Calculated properties

We ran r²SCAN on the strontium cobalt tin germanide SrCoSn2Ge (#107) and found that its volume is 22.4 Å³ per atom.
We ran r²SCAN on Ta7Ge (Pm-3) and found that its density is 15.65 g/cm³, its mean distance to the nearest neighbour is 2.664 Å, its lattice constant a is 5.218 Å and its mean distance from the Ta site to its first shell of neighbours is 3.017 Å.